DFT results

| formula | symmetry | functional | B0 [GPa] |
|---|---|---|---|
| Ag14Sb12O37 | R3 | DFT (LDA) | 85 |
| triclinic GeNb2Te4 | P-1, #2 | r2SCAN+rVV10 | 39 |
| trigonal BaCu2S4Sn | P3_121, #152 | DFT (r2SCAN) | 59 |
| NiHf3S6 | P21/m | DFT (r2SCAN) | 62 |
| Zr3SiS4 | R-3m | DFT (r2SCAN) | 30 |
| monoclinic ordered Cd0.75Zn0.25P2 | P2_1, #4 | DFT (r2SCAN) | 65 |
| monoclinic AuBi3Ni | P2_1/m, #11 | r2SCAN+rVV10 | 59 |
| rhombohedral Pt12Sn3Ta | R-3m, #166 | DFT (r2SCAN) | 231 |